Computed values

Cu8SeS4Te3 (space group Cmm2) by PET-OMat-S (machine-learned potential) → E_f 0.1 eV per atom
PdAg4Cd2In (space group R-3m) by GGA-PBE → E_f -0.1 eV per atom
InAlSb2 (space group P3m1) by GGA-PBE → E_f -0.1 eV per atom
Na2YAuBr6 (space group Fm-3m) by GGA-PBE → E_f -1.3 eV per atom
AlBNP (space group Pmm2) by GGA-PBE → E_f -0.4 eV per atom
TiSiP2O (space group Cc) by GGA-PBE (remark: doubtful: it includes the strain energy of another functional's geometry) → E_f -0.9 eV per atom
Ta3NbO8 (space group P2/m) by GGA-PBE → E_f -2.6 eV per atom
HfTiN2 (space group P-3m1) by GGA-PBE (remark: doubtful: it includes the strain energy of another functional's geometry) → E_f -1.4 eV per atom
Sn2SiC (space group Cm) by r²SCAN → E_f 0.6 eV per atom
BaIn2HfO6 (space group P4/mmm) by GGA-PBE (remark: doubtful: it includes the strain energy of another functional's geometry) → E_f -1.7 eV per atom
MgGeO3 (space group Cm) by SevenNet-0 (machine-learned potential) → E_f -2.0 eV per atom [measured: MgGeO3 (phase not stated): formation enthalpy -1208.3 kJ/mol (298 K)]
CuAu-I ordered InGaAs2 by PBE+rVV10L (remark: doubtful: it includes the strain energy of another functional's geometry) → E_f -0.2 eV per atom